{"formula": "Lu1 Rb1 S1 Te2 Zn1", "sg": "Cmcm", "xc": "r²SCAN + spin-orbit coupling", "valence spin splitting [meV]": 0.00, "valence spin splitting coefficient α [eV Å]": 0.00, "conduction spin splitting [meV]": 0.00, "conduction spin splitting coefficient α [eV Å]": 0.00}
{"formula": "NaInZrBr6", "sg": "P-31c", "xc": "r²SCAN + spin-orbit coupling", "valence spin splitting [meV]": 0.00, "valence spin splitting coefficient α [eV Å]": 0.00, "conduction spin splitting [meV]": 0.00, "conduction spin splitting coefficient α [eV Å]": 0.00}
{"formula": "Al2 Ge1 Se4", "sg": "Cccm", "xc": "r²SCAN + spin-orbit coupling", "valence spin splitting [meV]": 0.00, "valence spin splitting coefficient α [eV Å]": 0.00, "conduction spin splitting [meV]": 0.00, "conduction spin splitting coefficient α [eV Å]": 0.00}
{"formula": "Cs2 O8 P2 Zr1", "sg": "P-3m1", "xc": "r²SCAN + spin-orbit coupling", "valence spin splitting [meV]": 0.00, "valence spin splitting coefficient α [eV Å]": 0.00, "conduction spin splitting [meV]": 0.00, "conduction spin splitting coefficient α [eV Å]": 0.00}